DFT results

r²SCAN0 predicts that ScAlN2 [C2/m, No. 12] (on the lattice of GaAlN2) has a calculated band gap of 2.66 eV.

MACE-MPA-0 (machine-learned potential) gives Ca2LaAgS4 [P2/m, No. 10] an atomic volume of 23.7 Å³ per atom.

v2-sregTM gives CsPtF6 [R-3m, No. 166] (-2% uniaxial strain along [1-100]) (remark: doubtful: the cells may differ in a second way, such as a distortion that only some of them made, so their differences needn't come from the stated change) an electronic density of states near the Fermi level (within about 0.2 eV) of 1.583 states/eV per atom.

r²SCAN+rVV10 gives Sr2YBiO2Te3 [Cm, No. 8] an electron effective mass of 0.71 m_0.